With RPBE on rescaled r2SCAN geometries, we obtain for Ar_i in cubic TiC (space group Fm-3m, cubic) (Ar on the C site with that C pushed off-site, p(Ar) = 1 bar, provided no compound forms) (remark: not checked against measurements; the lowest interstitial has a host atom off its site, which may take a high barrier to reach) a log10 of the solubility in Ar atoms per host atom (100 °C) of -133.4, a log10 of the solubility in Ar atoms per host atom (400 °C) of -76.6 and a log10 of the solubility in Ar atoms per host atom (800 °C) of -50.2.